First-principles data

1. LaPdCuLi (R3m, No. 160): HSE06 hybrid DFT formation energy per atom -0.47 eV/atom
2. Nb6AgHg3 (Amm2): DFT (PBEsol) formation energy per atom 0.06 eV/atom
3. PuCo2 (Fd-3m, No. 227): MACE-MPA-0 (machine-learned potential) formation energy per atom -0.25 eV/atom
4. CoAgNi5 (R3m, No. 160): DFT (PBEsol) formation energy per atom 0.14 eV/atom
5. CoRh2Se2O2 (Imma, No. 74): HSE06 hybrid DFT (remark: doubtful: it includes the strain energy of another functional's geometry) formation energy per atom -0.52 eV/atom
6. Hg3ZnSe2Te2 (R3m, No. 160): r2SCAN meta-GGA formation energy per atom -0.29 eV/atom
7. CrRuIr2 (P4/mmm, No. 123): SCAN (remark: doubtful) formation energy per atom -0.28 eV/atom
8. NbCo2Ag (Fm-3m, No. 225): DFT (PBEsol) formation energy per atom 0.14 eV/atom
9. Ag2HgSiSeTe3 (Cm, No. 8): HSE06 hybrid DFT formation energy per atom -0.24 eV/atom
10. Cu2ZnPbS4 (P-42m, No. 111): DFT (PBEsol) formation energy per atom -0.38 eV/atom
11. CuCo2GaTe4 (I-42m, No. 121): DFT-LDA (remark: not the ground state; doubtful: it includes the strain energy of another functional's geometry) formation energy per atom 0.00 eV/atom
12. TiCo4Al3 (P4/mmm, No. 123): mBEEF (remark: doubtful: it includes the strain energy of another functional's geometry) formation energy per atom -0.65 eV/atom
13. CsAg2PS4 (I-42m, No. 121): r2SCAN+D3(BJ) formation energy per atom -0.62 eV/atom
14. LuAgTeSe (P2/m): SCAN+rVV10 formation energy per atom -1.07 eV/atom
15. La4Ga2O (I4/mmm, No. 139): DFT (PBEsol) formation energy per atom -1.10 eV/atom
16. Y3FeIn (Pm-3m): HSE06 hybrid DFT (remark: doubtful: it includes the strain energy of another functional's geometry) formation energy per atom 0.18 eV/atom
17. InGaB2As4 (Cm, No. 8): DFT-LDA formation energy per atom 0.04 eV/atom
18. CaTlO3 (Pm-3m, No. 221): optB88-vdW formation energy per atom -1.28 eV/atom
19. Hf2N2Se (P63/mmc): HSE06 hybrid DFT formation energy per atom -1.87 eV/atom
20. Ca2MgSi2S7 (P-421m, No. 113): DFT-LDA (remark: doubtful: it includes the strain energy of another functional's geometry) formation energy per atom -1.38 eV/atom
21. GaBAl3O8 (Cm, No. 8): DFT (PBEsol) formation energy per atom -2.51 eV/atom
22. MnNi3Al2 (P-3m1, No. 164): DFT (PBEsol) formation energy per atom -0.48 eV/atom
23. WAu5 (P-62m, No. 189): PET-OMat-S (machine-learned potential) formation energy per atom 0.27 eV/atom
24. ordered AlSb0.25As0.75 (Amm2, No. 38): r2SCAN+D4 formation energy per atom -0.48 eV/atom
25. TaNbWMo (P4222, No. 93): HSE06 hybrid DFT (remark: doubtful: it includes the strain energy of another functional's geometry) formation energy per atom -0.12 eV/atom
26. SrAg4Ge3 (P4/mmm): MACE-MPA-0 (machine-learned potential) formation energy per atom -0.15 eV/atom
27. Sr2GeS3 (C2/c, No. 15): MACE-MPA-0 (machine-learned potential) formation energy per atom -1.47 eV/atom
28. HfSnS4 (P-4m2, No. 115): TPSS (remark: doubtful: it includes the strain energy of another functional's geometry) formation energy per atom -1.00 eV/atom
29. YLuAl2O6 (P-3m1, No. 164): DFT-LDA (remark: doubtful: it includes the strain energy of another functional's geometry) formation energy per atom -3.67 eV/atom
30. PdPtAgZn (I4/mmm, No. 139): PET-OMAD-S (machine-learned potential) formation energy per atom -0.32 eV/atom
31. AuSnAs (C2): r2SCAN meta-GGA formation energy per atom -0.11 eV/atom
32. ilmenite-type NiTiO3: HSE06 hybrid DFT (remark: not the ground state; doubtful: it includes the strain energy of another functional's geometry) formation energy per atom -2.53 eV/atom; vs observed: formation enthalpy -1202.4 kJ/mol (298 K)